We ran r2SCAN ΔSCF on r2SCAN+rVV10 geometries on a surface Al atom (bonded to 5 O; 1.5 Å below the adsorbate-free surface's top heavy atom) beside intact adsorbed MoF6 on bare (0001) surface of α-Al2O3 (surface coverage 0.73 nm⁻²) (remark: its lab check passed, but had no case like this; partly dissociated, with a bond stretched by over 18%; at best metastable, as a reacted form is lower; a bond of the surface opens) and found that its Al 2p3/2 chemical shift referenced to the substrate's own Al 2p3/2 line is 0.21 eV, its ΔBE_initial(Al 2p3/2) vs. substrate peak is 0.07 eV and its final-state (screening) contribution to the Al 2p3/2 binding energy shift from the substrate line is 0.14 eV.